Tc$_2$ZnSi$_3$ in C2; r²SCAN; formation energy per atom -0.4 eV/atom
B$_2$S$_2$O$_9$ in C2; HSE06; calculated direct gap E$_g$^dir 9.37 eV
YCrRu in Imma, double counting: fixed, bands: r2scan, kelvin: 600; r²SCAN+DMFT at 600 K with a fixed double counting, paramagnetic; charge gap of the paramagnetic DMFT solution 0.0 eV; maximum persistent local moment μ$_{loc}$ (one Cartesian component, paramagnetic DMFT) 1.70 μB; largest equal-time local moment along one axis in DMFT 2.70 μB
MgZrV$_2$Ge$_2$ in I4mm; PBEsol; calculated band-gap energy 0.0 eV
Li2FeP4O12 in Pmna; HSE06; calculated direct gap E$_g$^dir 4.50 eV; ρ 2.77 g cm⁻³; energy above the lowest-energy combination of other phases 5 meV per atom
BaY$_2$WTe$_6$ in Pm; r²SCAN; magnetic moment 0.0 μ_B/atom
Pd$_2$HfO$_5$ in P2$_1$; r²SCAN; magnetic moment 0.0 μ_B/atom
CoGaAl in R3m; r²SCAN; formation energy per atom -0.3 eV/atom
NaCa$_2$YFe$_2$Nb$_2$O$_{12}$ in Cc; r²SCANh; calculated direct gap E$_g$^dir 2.76 eV; ρ 4.87 g cm⁻³; energy above the lowest-energy combination of other phases 51 meV per atom
AgHg2InTe4 in I-4, (110) surface; r²SCAN+rVV10; surface energy γ 0.4 J m-2
Rb$_8$Ba$_6$Lu$_6$PdTe$_7$O$_{42}$ in R-3; HSE06; calculated direct gap E$_g$^dir 1.60 eV
Hf7ZrC8 in Fm-3m; r²SCAN; mean atomic volume 13 Å^3/atom
Co7Ge3 in C2/m, (310) surface; r²SCAN; workfunction 4.5 eV
Ag3Sn6As in Pmc21; r²SCAN; formation energy per atom 0.1 eV/atom
Cr$_2$ThO$_4$ in I4$_1$/a; r²SCAN+U; magnetic moment 0.0 μ_B/atom
MoSiO$_5$ in P2$_1$/c; r²SCAN+rVV10; ρ 3.70 g cm⁻³; energy above the lowest-energy combination of other phases 24 meV per atom; cohesive energy per atom 6.06 eV/atom